First-principles data

calcium tin sulfide (CaSnS2) (P4/mmm) by PBEsol (remark: doubtful) => E − E(P21/m) -22.81 meV per atom